Simulation summary

Calculations on the reaction [C6H5N]H* + Hf(NMe2)4 → [C6H5N]Hf(NMe2)3* + HNMe2 (Hf(NMe2)4 = tetrakis(dimethylamido)hafnium) at a full inhibitor layer of aniline (bound by aniline → C6H6N* + ½ H2; 3.4 per nm²) on bare W-terminated WC(0001) (simulation cell cross-section 0.88 nm²) with r2SCAN+rVV10 (remark: the layer has a lower form) yield a reacting H-N distance at the transition state (shorter of two) of 1.21 Å, a reacting H-N distance at the transition state (longer of two) of 1.42 Å, a reacting Hf-N distance at the transition state (shorter of two) of 2.20 Å and a reacting Hf-N distance at the transition state (longer of two) of 2.43 Å. Calculations on the reaction [C8H17O3P]H* + Hf(NMe2)4 → [C8H17O3P]Hf(NMe2)3* + HNMe2 (Hf(NMe2)4 = tetrakis(dimethylamido)hafnium) at a full inhibitor layer of octylphosphonic acid (bound by OctPO3H2 + OH* → PC8H18O3* + H2O; 4.1 per nm²), less one molecule per cell, on amorphous SiO2 with 4.1 OH per nm² (1.45 nm² cell) with r2SCAN+rVV10 (remark: an unconfirmed saddle; one patch of a glass that a learned potential made; the reference layer relaxed to a lower form; the slab has a lower form) yield a reacting H-N distance at the transition state of 2.32 Å, a reacting Hf-O distance at the transition state of 4.19 Å, a reacting O-H distance at the transition state of 0.97 Å and a reacting Hf-N distance at the transition state of 2.07 Å. With r2SCAN+rVV10, we obtain for the reaction O-H* + HfCp(NMe2)3 → O-Hf(C5H5)(NMe2)2* + HNMe2 (HfCp(NMe2)3 = (cyclopentadienyl)tris(dimethylamido)hafnium) at a full inhibitor layer of 1-octanethiol (bound by OctSH + OH* → C8H17S* + H2O; 4.2 per nm²), less one molecule per cell, on amorphous HfO₂ with 6.7 OH per 100 Å² of surface (simulation cell cross-section 1.19 nm²) (remark: a surface atom is drawn up, over an unknown barrier; one patch of a glass that a learned potential made) a reacting H-N distance at the transition state of 1.29 Å, a reacting Hf-O distance at the transition state of 3.90 Å, a reacting O-H distance at the transition state of 1.25 Å and a reacting Hf-N distance at the transition state of 2.18 Å. Calculations on the reaction O-H* + Hf(NMe2)4 → O-Hf(NMe2)3* + HNMe2 (Hf(NMe2)4 = tetrakis(dimethylamido)hafnium) at a full inhibitor layer of 3-hexyne (bound by hexyne + H* → C6H11*; 2.8 per nm²), less one molecule per cell, on native oxide of Co metal (wurtzite CoO(0001) model, 5.7 bridging OH groups per nm²) (simulation cell cross-section 1.40 nm²) with r2SCAN+rVV10 yield a reacting H-N distance at the transition state of 2.59 Å, a reacting Hf-O distance at the transition state of 3.16 Å, a reacting O-H distance at the transition state of 0.96 Å and a reacting Hf-N distance at the transition state of 2.06 Å. With r2SCAN+rVV10, we obtain for the reaction [C9H21NO3Si]H* + Hf(NMe2)4 → [C9H21NO3Si]Hf(NMe2)3* + HNMe2 (Hf(NMe2)4 = tetrakis(dimethylamido)hafnium) at a full inhibitor layer of (3-aminopropyl)triethoxysilane (bound by APTES → SiC9H22NO3* + H*; 1.7 per nm²) on amorphous Si₃N₄ with 4.3×10¹⁴ cm⁻² NH₂ and 4.3×10¹⁴ cm⁻² NH (simulation cell cross-section 1.16 nm²) (remark: an unconfirmed saddle; one patch of a glass that a learned potential made; the reference layer relaxed to a lower form; the slab has a lower form) a reacting H-N distance at the transition state (shorter of two) of 1.26 Å, a reacting H-N distance at the transition state (longer of two) of 1.36 Å, a reacting Hf-N distance at the transition state (shorter of two) of 2.24 Å and a reacting Hf-N distance at the transition state (longer of two) of 2.44 Å. Calculations on the reaction [C2H4S2]H* + Hf(NMe2)4 → [C2H4S2]Hf(NMe2)3* + HNMe2 (Hf(NMe2)4 = tetrakis(dimethylamido)hafnium) at a full inhibitor layer of 1,2-ethanedithiol (bound by ethanedithiol → C2H5S2* + ½ H2; 3.2 per nm²), less one molecule per cell, on clean (0001) surface of ruthenium (simulation cell cross-section 1.57 nm²) with r2SCAN+rVV10 yield a reacting H-N distance at the transition state of 1.57 Å, a reacting Hf-S distance at the transition state of 3.88 Å, a reacting S-H distance at the transition state of 1.50 Å and a reacting Hf-N distance at the transition state of 2.11 Å. With r2SCAN+rVV10, we obtain for the reaction [C6H5N]H* + Hf(NMe2)4 → [C6H5N]Hf(NMe2)3* + HNMe2 (Hf(NMe2)4 = tetrakis(dimethylamido)hafnium) at a full inhibitor layer of aniline (bound by aniline → C6H6N* + H*; 3.6 per nm²), less one molecule per cell, on CoSi₂(111) (bare, Si-Co-Si termination) (simulation cell cross-section 1.10 nm²) (remark: an unconfirmed saddle) a reacting H-N distance at the transition state (shorter of two) of 1.26 Å, a reacting H-N distance at the transition state (longer of two) of 1.38 Å, a reacting Hf-N distance at the transition state (shorter of two) of 2.16 Å and a reacting Hf-N distance at the transition state (longer of two) of 3.84 Å. With r2SCAN+rVV10, we obtain for the reaction O-H* + Hf(NMe2)4 → O-Hf(NMe2)3* + HNMe2 (Hf(NMe2)4 = tetrakis(dimethylamido)hafnium) at a full inhibitor layer of aniline (bound by aniline + OH* → C6H6N* + H2O; 3.3 per nm²) on hydroxylated hexagonal La2O3(0001), with 10.0 OH per nm² (1.20 nm² cell) (remark: an unconfirmed saddle; the slab has a lower form; the surface has many forms, and lower ones may exist) a reacting H-N distance at the transition state of 3.29 Å, a reacting Hf-O distance at the transition state of 2.85 Å, a reacting O-H distance at the transition state of 0.97 Å and a reacting Hf-N distance at the transition state of 2.12 Å.